We ran ωB97X-D3(BJ) on the gas-phase protolysis TiHCpCl2 + H2 → TiH2CpCl + HCl and found that its new Ti–H bond length in the first product is 1.68 Å, its first-product Mayer bond order for the newly created Ti–H bond is 0.94, its q_Ti (Hirshfeld, product 1) is 0.34 e, its length of the newly formed H–Cl bond in the second product is 1.28 Å and its MBO(H–Cl) for the new bond in the second product is 0.99.